Calculations on Ho2OSeF2 (P63/m) with HSE06 (remark: 4f levels left out) yield a theoretical minimum vertical gap between the valence and conduction bands of 3.90 eV.